Task: estimate the hybrid DFT (HSE06) result for the (Si_La + N_O) complex in A-La₂O₃ (charge +1, spin 1/2, on the O site with 6 La at a mean 2.73 Å, about Cs symmetry, nucleus: O with 1 Si at 1.65 Å and 3 La at 2.67 to 2.82 Å, 3.15 Å from the atom with the most spin, mean of 2 alike) (remark: this charge is never the stable one).
Answer: principal ¹⁷O hyperfine value (smallest in size) -2.07 MHz, principal ¹⁷O hyperfine value (middle in size) -2.19 MHz, principal ¹⁷O hyperfine value (largest in size) -9.62 MHz and core-polarization part of the isotropic ¹⁷O hyperfine coupling 1.85 MHz